Simulation summary

DFT (LDA) gives NiP2SnSe6 (C2) a maximum site-projected spin moment of 0.939 μB.